Simulation summary

Task: estimate the r²SCAN with HSE06 band edges result for N replacing Se in MgBeSe2 (I-42d) (remark: further charges may be stable).
Answer: zero-phonon line for electron capture in charge state 0 2.78 eV, dFC (electron capture, initial charge state 0) 0.88 eV, avg. phonon energy (e⁻ capture at q = 0) 29 meV, lower-bound estimate of the Huang–Rhys parameter S for electron trapping in charge state 0 30.0, classical NMP barrier (e⁻ capture, initial charge state 0) 1.03 eV and PL band maximum ħω_max for radiative capture of a CBM electron in charge state 0 1.90 eV

Q: What does r²SCAN with HSE06 band edges give for interstitial Ca in CaTi2O5 (Pbam) (remark: further charges may be stable)?
A: The zero-phonon line for hole capture in charge state +1 is 3.59 eV, the lattice reorganization energy λ (h⁺ capture, initial q = +1) is 0.63 eV, the mean phonon energy Eph for capture of a hole by the +1 charge state is 81 meV, the lower bound on the HR factor for hole capture at charge +1 is 7.8, the classical energy barrier for hole capture by multiphonon emission at charge +1 is 3.45 eV and the Eem (radiative h⁺ capture, initial charge +1) is 2.95 eV.

Q: What does r²SCAN with HSE06 band edges give for a Zn-site vacancy in BaZnO2 (P3121) (remark: further charges may be stable)?
A: The zero-phonon line for electron capture in charge state -1 is 2.53 eV, the dFC (electron capture, initial charge state -1) is 0.83 eV, the avg. phonon energy (e⁻ capture at q = -1) is 45 meV, the lower-bound estimate of the Huang–Rhys parameter S for electron trapping in charge state -1 is 18.4, the classical NMP barrier (e⁻ capture, initial charge state -1) is 0.87 eV and the PL band maximum ħω_max for radiative capture of a CBM electron in charge state -1 is 1.70 eV.

Task: estimate the r²SCAN+rVV10 with HSE06 band edges result for an As-site vacancy in In3AsP2 (Cc) (remark: further charges may be stable).
Answer: zero-phonon line for hole capture in charge state -1 0.64 eV, lattice reorganization energy λ (h⁺ capture, initial q = -1) 0.26 eV, mean phonon energy Eph for capture of a hole by the -1 charge state 12 meV, lower bound on the HR factor for hole capture at charge -1 20.9, classical energy barrier for hole capture by multiphonon emission at charge -1 0.14 eV and Eem (radiative h⁺ capture, initial charge -1) 0.38 eV